DFT results

BiAsO₃ (P2₁/m, #11) / r2SCAN+D4 / volume 14.1 Å³/atom
Tb₅P₂S₃ (Immm, #71) / r2SCAN meta-GGA / density 7.19 g/cm³ / energy above competing phases 2 meV/atom / states at Fermi level 0.32 per eV per atom
Y₂Ge₂O₇ (yttrium pyrogermanate) (Fd-3m, #227), temperature: 300 / Boltzmann equation in PET-MAD, on a structure that the potential relaxed and DFT didn't / mean lattice thermal conductivity at 300 K by the Boltzmann equation in a learned potential 7.69 W/(m K) / lattice thermal conductivity in its best direction at 300 K by the Boltzmann equation in a learned potential 7.69 W/(m K) / lattice thermal conductivity in its worst direction at 300 K by the Boltzmann equation in a learned potential 7.69 W/(m K) / ratio of the best direction's lattice thermal conductivity to the worst's at 300 K by the Boltzmann equation in a learned potential 1.00 / mean lattice thermal conductivity with one isotope of each element at 300 K by the Boltzmann equation in a learned potential 7.72 W/(m K) / mean width of the phonons, as a share of their frequency, at 300 K by the Boltzmann equation in a learned potential 1.90 %
SnSb2Te4 (P63mc), temperature: 600, bands: hse06, carriers: holes, doping: 19 / strained cells' levels (r2SCAN, without spin-orbit coupling) / holes' deformation potential 6.4 eV
Pb₄PoTe₃ (Pm-3m, #221) / r2SCAN+rVV10 / formation energy -0.45 eV/atom
CdBi₂O₄(110) surface (P4₂/mbc, #135) / r2SCAN meta-GGA / ionization potential 6.34 eV
Gd₃NdGe₄O₁₄(11-20) surface (R-3m, #166) / r2SCAN meta-GGA (remark: 4f levels left out) / ionization potential 5.74 eV
ScBiSe₃ (P2₁/m, #11) / r2SCAN+rVV10 / lattice thermal conductivity in its best direction at 300 K by the Boltzmann equation in r2SCAN 2.86 W/(m K)
ScInSb2B3N3Te6 (P3) / HSE06 with spin-orbit coupling / band gap with spin-orbit coupling in HSE06 0.37 eV / spin splitting at the valence edge in HSE06 84 meV / spin splitting at the conduction edge in HSE06 288 meV / linear coefficient of the conduction edge's spin splitting in HSE06 1.97 eV Å / share of Rashba's pattern in the conduction edge's spins in HSE06 100 % / share of the conduction edge's spins on one axis in HSE06 50 %
K2Se5 (C2/m) / an independent-particle absorption spectrum (r2SCAN+rVV10, shifted to HSE06's gap) (remark: by direct transitions alone, 0.41 eV above the indirect gap) / photon energy at which absorption reaches 1 per μm 1.77 eV
ScSnS3 (R-3), temperature: 300, carriers: holes, doping: 19 / r2SCAN meta-GGA / mobility of holes at 300 K by AMSET along the second-best axis 5 cm²/(V s) / share of polar phonons in the pure crystal's scattering of holes at 300 K 89 % / rate at which polar phonons scatter holes in the pure crystal at 300 K 168.0 per ps / mobility with 10¹⁹ holes per cm³ at 300 K by AMSET 14 cm²/(V s) / conductivity with 10¹⁹ holes per cm³ at 300 K by AMSET 22 S/cm / peak power factor with holes at 300 K by AMSET along the best axis 59.5 μW/(cm K²)
WOF₄ (tungsten oxytetrafluoride) (I4, #79) / r2SCAN meta-GGA / magnetic moment 0.00 μB/atom
Mg2AlTaN4 (Pc) / r2SCAN meta-GGA / electronic permittivity 4.74 / lowest optical vibration at Γ 126 cm⁻¹ / highest vibration at Γ, with the longitudinal shift 887 cm⁻¹
Bi₂Au₂Ba (I4/mmm, #139) / r2SCAN+rVV10 / density 11.06 g/cm³ / energy above competing phases 34 meV/atom / cohesive energy 3.53 eV/atom / states at Fermi level 0.49 per eV per atom
ZrBiYPbO₆(0001) surface (R3, #146) / r2SCAN+rVV10 (remark: may be polar) / surface energy 1.21 J/m2
CdMg₂As₂ (Ibca, #73) / r2SCAN meta-GGA / magnetic moment 0.00 μB/atom